First-principles data

Crystal & Space group & Case & Functional & Remark & Result \\
\hline
Be1 Cl4 Fe2 S1 & I4_1/amd & - & r²SCAN+U & - & maximum on-site magnetic moment 3.61 μ_B; saturation magnetic polarisation J_s 0.00 T; magnetic energy difference ΔE = E_other − E_FM (lowest-energy other order) -25 meV per magnetic atom \\
Li13Co6FeO20 & Cm & - & r²SCAN+U & - & mean atomic volume 8.0 Å3/atom \\
yttrium copper antimonide (YCuSb2) & P4/nmm & ISPIN = 1 & r2SCAN meta-GGA & - & formation enthalpy -0.70 eV atom⁻¹ \\
P10 Ra1 Si7 & P1 & ISPIN = 1 & r2SCAN meta-GGA & - & mean atomic volume 20.9 Å3/atom \\
beryllium boride (BeB3) & Ima2 & - & r2SCAN meta-GGA & - & net magnetic moment μ 0.00 μ_B/atom \\
zinc manganese tungsten bromide (ZnMnWBr7) & C2 & - & r²SCAN+U+rVV10 & - & theoretical density 4.81 g/cc \\
Zn4MnTe5 & I-4 & - & HSE06 hybrid DFT & - & calculated band gap 2.54 eV \\
lutetium iron germanide (LuFe6Ge6) & P6/mmm & - & DFT (PBE) & - & mean atomic volume 13.9 Å3/atom \\
Cs4FeCr3O8 & P-4 & - & r²SCAN+U & - & formation enthalpy -1.81 eV atom⁻¹ \\
yttrium monobromide (YBr) & C2/m & - & r²SCAN+rVV10 & - & maximum on-site magnetic moment 0.12 μ_B; saturation magnetic polarisation J_s 0.06 T; magnitude of the spin polarization at the Fermi level 46 %; magnetic energy difference ΔE = E_other − E_FM (lowest-energy other order) 4.8 meV per magnetic atom \\
As1 N1 U1 & P4/nmm & - & r2SCAN meta-GGA & - & calculated band gap 0.00 eV \\
Cs3Cu2O3 & I4/mmm & - & r2SCAN meta-GGA & - & calculated band gap 0.00 eV \\
barium rhodium copper phosphide (Ba2Rh3CuP4) & C222 & - & r2SCAN meta-GGA & - & mean atomic volume 19.8 Å3/atom \\
Na3Ni4O8 & P2/m & - & r²SCAN+U & the magnetic order is undecided & maximum on-site magnetic moment 0.99 μ_B; saturation magnetic polarisation J_s 0.08 T; magnitude of the spin polarization at the Fermi level 99 %; magnetic energy difference ΔE = E_other − E_FM (lowest-energy other order) -3 meV per magnetic atom \\
rubidium zinc arsenide (RbZn4As3) & P4/mmm & - & r2SCAN meta-GGA & - & theoretical density 5.29 g/cc; energy above the lowest-energy combination of other phases -23 meV per atom; cohesive energy (E_coh) 2.30 eV atom⁻¹ \\
lithium chromium oxide (Li2CrO3) & R-3c & - & r²SCAN+U & - & mean atomic volume 7.8 Å3/atom \\
Br1 F2 Li1 Pb1 & P4mm & - & r²SCAN+rVV10 & - & theoretical density 5.78 g/cc; energy above the lowest-energy combination of other phases 92 meV per atom; cohesive energy (E_coh) 3.91 eV atom⁻¹ \\
calcite lutetium borate & R-3c & - & r²SCAN0 & - & formation enthalpy -3.39 eV atom⁻¹ \\
lanthanum platinum arsenide (LaPtAs2) & Pnma & - & r2SCAN meta-GGA & - & mean atomic volume 22.3 Å3/atom \\
KNi2NbO6 & P312 & - & r²SCAN+rVV10 & - & maximum on-site magnetic moment 1.59 μ_B; saturation magnetic polarisation J_s 0.00 T; magnetic energy difference ΔE = E_other − E_FM (lowest-energy other order) -1 meV per magnetic atom \\
NaLiBa2F6 & Fm-3m & - & r2SCAN meta-GGA & - & mean atomic volume 13.6 Å3/atom \\
orthorhombic BiNiO3 & Pnma & - & r2SCAN meta-GGA & - & formation enthalpy -1.14 eV atom⁻¹ \\
F2 I1 K1 Rb1 & I4/mmm & - & r²SCAN+rVV10 & - & calculated band gap 1.36 eV \\
Li2MnCl4 & C2/m & - & r2SCAN meta-GGA & - & maximum on-site magnetic moment 4.44 μ_B; saturation magnetic polarisation J_s 0.00 T; magnetic energy difference ΔE = E_other − E_FM (lowest-energy other order) -1 meV per magnetic atom \\